Within GGA-PBEsol, a Cl(C) center in Zr4CN3 (space group P-1) (1/4 substitution) is found to have a density of states N(E) averaged over approximately EF ± 0.4 eV of 0.312 states/eV per atom.